## tetragonal In2Sb4O8BrCl (I4/mmm, #139)
PBEsol results
hole conductivity effective mass (directional harmonic mean): 0.669 m0
Γ-point frequency of the computational cell's topmost phonon branch: 574.5 1/cm
median of the energy distribution of optical transitions: 5.514 eV